fluorinated α-phase Al<sub>2</sub>O<sub>3</sub>(0001) with 10.2 F per square nanometre, reaction Al(NMe2)* + F* + HNMe2(g) → Al(NMe2)2* + HF(g) at a top Al atom (originally bonded to 3 F and 3 O), with surface reconstruction, 1.37 nm² surface cell by HSE06-D3(BJ)//r2SCAN+rVV10 (remark: not checked against measurements; the starting site has a lower form; the surface has many rebuilt forms, and lower ones may exist) => reaction energy of ligand uptake 0.40 eV